{"formula": "ordered AgBr0.75Cl0.25", "sg": "No. 221", "xc": "HSE06 hybrid DFT", "calculated band gap [eV]": 2.00}